Calculated properties

| Crystal | Space group | Theory | Result |
|---|---|---|---|
| BaBiS2F | P21/m | HSE06 | computed band gap 1.45 eV |
| BiTh2O2 | I4/mmm | the learned potential PET-MAD, at its own relaxed structure and not DFT's | MLIP-relaxed volume 21.01 Å^3/atom; E_f (MLIP energies, MLIP-relaxed geometries) -2.893 eV atom⁻¹; energy relative to competing phases from a machine-learning potential at its own optimized geometries -72 meV/atom |
| RhI2Cl | Cmc21 | r²SCAN+rVV10 | volumetric mass density 5.49 g/cm³; energy above the lowest-energy combination of other phases 15 meV/atom; atomization energy per atom 3.05 eV atom⁻¹ |
| MgAu2Ga | Fm-3m | r2SCAN | magnetization M 0.00 μ_B/atom |